DFT results

| formula | space group | case | theory | result |
|---|---|---|---|---|
| TaRh | #123 | (1 0 1)-oriented surface, 13.7 Å thick film | PBEsol | work function 4.5 eV |
| HgZnS2 | R3m | (11-20) surface, 5.9 Å film | mBEEF | electron affinity 4.3 eV |
| FePtCu2 | I-4m2 | - | r2SCAN | magnetic moment 0.9 μB per atom |
| ZrIn2Ga | #123 | neutral gallium vacancy defect, periodic cell with 32 atoms | PBEsol | density of states within about 0.4 eV of the Fermi level 0.443 states/eV per atom |
| YSc2InC | #123 | - | r2SCAN | bulk modulus 96 GPa |
| Ta4WCr | P4/mmm | (110) surface, 9.0 Å film | HSE06 | density of states within about 0.2 eV of the Fermi level 0.643 states/eV per atom |
| SrNi4P2 | #136 | (0 0 1)-oriented surface, 7.0 Å thick film | vdW-DF-cx | work function 3.1 eV |
| MgHfZn11 | #2 | zinc-site gallium (next to 10 Zn), on 1 of 22 sublattice sites | PBEsol | substitution energy 0.3 eV |
| Zr3SiN | Cmcm | (100) surface, 3.4 Å film | HSE06 | theoretical band gap 0.0 eV |
| ordered CoAl0.5Ga0.5 | #225 | - | HSE06 | density of states within about 0.4 eV of the Fermi level 0.277 states/eV per atom |
| Cd3HgSSe3 | #38 | - | HSE06 | volume 28 Å³ per atom |
| In4Ga2P3As3 | #115 | neutral arsenic-on-indium antisite defect (site 1 of 2), periodic cell with 24 atoms | r2SCAN | theoretical widest gap near the Fermi level 0.334 eV; theoretical gap between filled and empty levels 0.334 eV |
| CaRu4Sn6 | #121 | - | r2SCAN | lattice constant a 6.886 Å; lattice constant c 9.845 Å |
| Cu2CdGeSTe3 | #8 | - | HSE06 | theoretical band gap 0.9 eV |
| CsAg3Se2 | #12 | (1 0 0)-oriented surface, 15.2 Å thick film | r2SCAN | theoretical band gap 0.5 eV |
| CuAuO2 | P63/mmc | (10-10) surface, 5.2 Å film | HISS | magnetic moment 0.0 μB per atom |